Computed values

Within MS-PBEl, monoclinic CrPt5 [Pm] (uniaxial strain ε = -1.2% along [010]) is found to have a magnetization M of 0.00 μB per atom.

monoclinic CuP2CrSe6 [C2] was studied in HSE06, where its magnetization M equals 0.30 μB per atom.

MnFe5In4 [P4/mmm] was studied in OFR2, where its magnetization M equals 1.22 μB per atom.

TlMnBr3 [Pm-3m] (on the lattice of TlMnCl3) was studied in r²SCAN, where its magnetization M equals 0.00 μB per atom.